{"formula": "PbZnSeTe", "case": "sheet", "xc": "PBEsol", "calculated width of the largest electronic gap close to E_F [eV]": 1.262, "calculated gap between the highest occupied and lowest unoccupied levels [eV]": 1.262}
{"formula": "FrCrN2", "sg": "#227", "case": "V_Cr^0 defect, periodic cell with 32 atoms", "xc": "PBEsol", "density of states within about 0.4 eV of the Fermi energy [states/eV per atom]": 0.195}
{"formula": "Nb11W", "sg": "Immm", "case": "(001) surface, 4.9 Å film", "xc": "r²SCAN", "WF [eV]": 3.62}
{"formula": "Ga2Se5", "sg": "#12", "xc": "LDA", "electron effective mass m* [m₀]": 0.16}
{"formula": "2H-CuAlO2", "sg": "#194", "case": "(10-10) surface plane, 7.4 Å thick", "xc": "PBEsol", "surface formation energy [J/m²]": 1.08}
{"formula": "FePt2", "sg": "#139", "case": "(001) surface plane, 5.7 Å thick", "xc": "PBEsol", "surface formation energy [J/m²]": 1.84}
{"formula": "MgAg3Zn3", "case": "(0001) film, about 9 Å thick (on the ordered crystal's own axes), with Au for the outermost Ag", "xc": "r²SCAN", "WF [eV]": 4.54}
{"formula": "HfZr5N5", "sg": "#12", "case": "(100) surface plane, 4.8 Å thick", "xc": "PBEsol", "density of states within about 0.2 eV of the Fermi energy [states/eV per atom]": 0.665}
{"formula": "Mg4Au5Al", "sg": "#123", "case": "(110) surface plane, 9.2 Å thick", "xc": "r2SCAN+D3(BJ)-ATM", "remark": "doubtful: it includes the strain energy of another functional's geometry", "surface formation energy [J/m²]": 1.04}
{"formula": "KCuBi2S4", "sg": "#4", "case": "Ag_K defect, 1/4 substitution", "xc": "r²SCAN", "a-axis length [angstrom]": 4.028, "b-axis lattice constant [angstrom]": 14.30, "c [angstrom]": 7.142, "avg. dopant–NN distance (8 neighbors) [angstrom]": 3.125, "atomic volume change ΔΩ/Ω_0 [%]": -0.697}
{"formula": "FeB2", "sg": "#194", "case": "(10-10) surface plane, 9.6 Å thick", "xc": "rev-vdW-DF2", "magnetic moment per atom [μB/atom]": 0.06}
{"formula": "RbKPtTe2", "sg": "Imm2", "case": "neutral Rb vacancy, 40-atom cell, from the pure elements", "xc": "PBEsol", "formation energy E_f [eV]": 2.18}
{"formula": "IrNiCu2", "sg": "#99", "case": "(110) surface plane, 5.5 Å thick", "xc": "r2SCAN+rVV10", "surface formation energy [J/m²]": 2.66}
{"formula": "CsRbCaCl4", "sg": "#107", "xc": "PET-MAD-S 1.6 (machine-learned potential)", "remark": "without LO-TO splitting", "highest phonon wavenumber at q = 0 (without LO–TO splitting) [cm^-1]": 297}
{"formula": "BeCN2", "sg": "#122", "xc": "r²SCAN", "calculated lowest direct band-gap energy E_dir [eV]": 4.935}
{"formula": "Sc4InSnC2", "sg": "P-6m2", "case": "La substituting for Sc (site 1 of 2), 1 in 16", "xc": "r2SCAN+D3(BJ)-ATM+SOC", "ΔE_sub [eV]": 1.85}
{"formula": "HfZrCN", "sg": "#99", "case": "V_C^0 defect (next to 5 Hf and 1 Zr), periodic cell with 48 atoms", "xc": "r²SCAN", "average outward relaxation of the first-neighbor shell around the defect [angstrom]": 0.066, "maximum atomic displacement in the host lattice [angstrom]": 0.071}
{"formula": "FeCoPd2", "sg": "I4/mmm", "case": "(100) surface, 3.7 Å film", "xc": "r²SCAN", "remark": "doubtful: it includes the strain energy of another functional's geometry", "surface formation energy [J/m²]": 1.93}
{"formula": "Fe2CoPt9", "sg": "#123", "case": "V_Co^0 defect, periodic cell with 48 atoms", "xc": "r²SCAN", "remark": "not the ground state; doubtful", "M_tot per cell [μ_B]": 46.23}
{"formula": "Na4H4ClF7", "sg": "#8", "xc": "r²SCAN", "average volume per atom [Å³/atom]": 11.8}
{"formula": "MnGaSi", "sg": "#139", "xc": "r²SCAN", "density of states within about 0.4 eV of the Fermi energy [states/eV per atom]": 0.517}
{"formula": "ScPd9Ag2", "sg": "#123", "case": "V_Ag^0 defect, periodic cell with 24 atoms", "xc": "r²SCAN", "density of states within about 0.4 eV of the Fermi energy [states/eV per atom]": 0.833}
{"formula": "Au3Cu", "sg": "R-3m", "case": "(11-20) surface, 8.5 Å film", "xc": "LDA", "remark": "doubtful: it includes the strain energy of another functional's geometry", "surface formation energy [J/m²]": 1.87}
{"formula": "Hf3Ge2", "sg": "#127", "case": "Mg_Hf defect (4-fold site), 1/18 substitution", "xc": "HSE06", "ΔE_sub [eV]": 1.01}
{"formula": "CdSnO3", "sg": "R3c", "xc": "GAM", "electron effective mass m* [m₀]": 0.18}
{"formula": "V13W3", "sg": "#38", "case": "Nb_W defect (next to 12 V and 2 W), 1/6 substitution", "xc": "r2SCAN+SOC", "density of states within about 0.4 eV of the Fermi energy [states/eV per atom]": 1.385}
{"formula": "Ca2IrPdZn", "sg": "#44", "case": "(100) surface plane, 6.2 Å thick", "xc": "HSE06", "remark": "doubtful", "density of states within about 0.2 eV of the Fermi energy [states/eV per atom]": 0.393}
{"formula": "Cu6InO8Cl", "sg": "#225", "case": "V_Cu^0 defect, periodic cell with 32 atoms", "xc": "r2SCAN+D3(BJ)-ATM", "density of states within about 0.4 eV of the Fermi energy [states/eV per atom]": 0.419}
{"formula": "Fr2PtH4", "sg": "#139", "case": "V_Fr^0 defect, vs. pure elements, 28 atoms/cell", "xc": "r²SCAN", "formation energy E_f [eV]": 3.84}
{"formula": "Mg6AuBi2", "sg": "#189", "case": "Mg_Bi^0 defect, periodic cell with 27 atoms", "xc": "LDA", "density of states within about 0.4 eV of the Fermi energy [states/eV per atom]": 0.303}
{"formula": "CaMgAl4", "sg": "#216", "case": "Sr_Ca defect, 1/8 substitution", "xc": "PBEsol", "remark": "doubtful", "density of states within about 0.4 eV of the Fermi energy [states/eV per atom]": 0.545}
{"formula": "MgZn3Se3Te", "sg": "#160", "case": "(11-20) surface plane, 8.2 Å thick", "xc": "HSE06", "calculated lowest direct band-gap energy E_dir [eV]": 2.842}